First-principles data

LaYTaNbO₈ in C2, monoclinic was studied in r²SCAN (remark: doubtful: it includes the strain energy of another functional's geometry), where its enthalpy of mixing ΔH_mix from the C2 end members LaYTa₂O₈ and LaYNb₂O₈ equals 0.343 meV per atom.